Computed values

| Crystal | Symmetry | System | Method | Result |
|---|---|---|---|---|
| Sc2(SeO3)2(SeO4) | #14 | - | r2SCAN | electron band mass 5.10 mₑ |
| Ag3VCl7 | #8 | - | r2SCAN+U+rVV10 | volume per atom 24.4 A^3/atom |
| Ta2Cr3Ge | R-3m | - | r2SCAN | L* 81; color coordinate a* 0.00; yellowness (b*) 2; colour coordinate C* (CIELAB) 2 |
| ScPt2Sn | #63 | - | r2SCAN | L* 76; color coordinate a* -3; yellowness (b*) 5; colour coordinate C* (CIELAB) 6 |
| Sr2BiMnS5 | #36 | - | r2SCAN | energy separation to the next valence band of the same spin 0.00 eV |
| Sc2Pt2Ag | P4/mbm | - | r2SCAN | reflectance at 450 nm 44 %; reflectance at 550 nm 48 %; reflectance at 633 nm 60 %; reflectance at 650 nm 62 % |
| La5Fe3Al2 | #199 | - | r2SCAN | E_f 0.01 eV atom⁻¹ |
| Ag2GaAlTe4 | I-4 | - | r2SCAN+rVV10 | mean Ag Bader volume 25.0 Å³; mean Ga Bader volume 18.0 Å³; mean Al Bader volume 8.6 Å³; mean Te Bader volume 41.3 Å³ |
| beta-BaZr(PO4)2 | - | - | r2SCAN | computed derivative of the smallest direct gap with respect to ln V 0.20 eV; bulk modulus −V(∂P/∂V) 64.6 GPa |
| C16H12O | #2 | - | r2SCAN+rVV10 | pressure derivative of the band gap -96.7 meV/GPa; computed hydrostatic deformation potential of the gap (dE_g/dlnV) 1.09 eV; computed derivative of the smallest direct gap with respect to ln V 1.15 eV; bulk modulus −V(∂P/∂V) 11.2 GPa |
| MgNb4Ir5 | #123 | 193Ir Mössbauer parameters | r2SCAN | mean IS (vs. metallic Ir) 1.00 mm/s |
| Tl2TcCl2F4 | #12 | - | r2SCAN | m_h* along b 14 mₑ |
| Ti3Mo2Ga | Cmmm | - | r2SCAN | Ti 3d projected DOS at the Fermi level (states/eV per Ti atom) 0.81; Mo 4d projected DOS at the Fermi level (states/eV per Mo atom) 0.98; Ga 4s projected DOS at the Fermi level (states/eV per Ga atom) 0.023; Ga 4p projected DOS at the Fermi level (states/eV per Ga atom) 0.33 |
| Sc5Nb | #65 | - | r2SCAN | volume per atom 23.3 A^3/atom |
| Ca3Cd3CoO8 | #166 | - | r2SCAN+U | computed direct gap E_g^dir 1.83 eV |
| ScVSi | #129 | - | r2SCAN | reflectance dip wavelength 480 nm; minimum reflectance of the dip 50 % |